Simulation summary

## NiCuRu2 [P4mm], on the lattice of Ru2PtNi
r²SCAN results
resistivity ρ at 300 K: 18.6 μΩ cm

## Nb4TaHfN6 [P-6m2]
r²SCAN results
resistivity ρ at 300 K: 35.2 μΩ cm

## Zn2Ag2LaBa [P-3m1]
GGA-PBEsol results
resistivity ρ at 300 K: 36.5 μΩ cm

## Pd6YSb [P4/mmm]
GGA-PBEsol results
resistivity ρ at 300 K: 34.6 μΩ cm